{"formula": "[MnI(H2O)5]⁺ in aqueous solution", "case": "octahedral, S = 5/2", "xc": "B3LYP-D4/C-PCM with no outer waters", "Mn–I bond length [Å]": 2.827, "shortest Mn–OH2 bond length [Å]": 2.228, "largest Mn–Ow bond distance [Å]": 2.245}